Simulation summary

1. aluminum nitride, (10-10) surface, 8.1 Å film: HSE06@PBE calculated band gap Eg 3.84 eV [expt.: bulk AlN (wurtzite, P63mc): band gap 6.23 eV (direct)]